## Ir5Pd [Pm], at 4 gigapascals
PBEsol+DMFT results
largest long-lived d-shell local moment in the paramagnetic state: 0.052 Bohr magnetons
maximum instantaneous local moment of a d shell: 0.820 Bohr magnetons
mass enhancement m*/m: 1.013

## Ti2Nb2WRu3 [P4mm], ordered P4mm structure with 17% unlike-atom pairs
MACE-MPA-0 (machine-learned potential) results
volume: 15.7 A^3/atom

## RuSi [Fm-3m]
PBEsol results
volume: 14.2 A^3/atom

## Ti2SSe3 [Cm]
rVV10 results
volume: 22.1 A^3/atom

## YCoRuGe2 [I-4m2]
MACE-MPA-0 (machine-learned potential) results
remark: without LO-TO splitting
highest phonon wavenumber at q = 0 (without LO–TO splitting): 274 1/cm

## KMnSb [P4/nmm]
SCAN results
remark: doubtful
harmonic average of the effective mass of holes over crystal directions: 0.412 m_0

## ordered Sc0.625Ga0.375N [Cmm2]
PET-OMat-S (machine-learned potential) results
Voigt–Reuss–Hill shear modulus: 108.3 GPa
Young's modulus (Voigt–Reuss–Hill average): 274.0 GPa
ΔE relative to the P2/m configuration: -0.719 meV per atom
polycrystalline Poisson's ratio ν (Hill average): 0.264
v_L (polycrystal): 8.082 km/s
speed of sound (shear waves, polycrystal): 4.574 km/s

## Li2Pb2Se3 [C2/m]
PBEsol results
K_0: 23 GPa

## In3AlP2Sb2 [Amm2]
AM05 results
remark: doubtful: it includes the strain energy of another functional's geometry
ΔE relative to the Fmm2 configuration: 2.609 meV per atom

## 1T-PtS2 [P-3m1], +3% biaxial strain in the (10-10) plane
r2SCAN+D3(BJ) results
average electron effective mass: 0.32 m_0

## Mo4RuPt2Ni [Amm2]
MACE-MPA-0 (machine-learned potential) results
remark: without LO-TO splitting
highest phonon wavenumber at q = 0 (without LO–TO splitting): 167 1/cm

## Cr2Se2ClI [Pmm2]
rev-vdW-DF2 results
maximum spin magnetic moment on a single atom: 2.991 Bohr magnetons

## Fe6GaGe [P4/mmm]
SevenNet-0 (machine-learned potential) results
K_0: 178 GPa

## CsRbCu4Cl4I2 [Pm]
HSE06 results
formation enthalpy: -1.07 eV per atom

## CrCu7 [Fm-3m]
r²SCAN results
net spin moment: 0.53 μ_B/atom

## NbMn2Te6 [C2/m]
rVV10 results
net spin moment: 0.46 μ_B/atom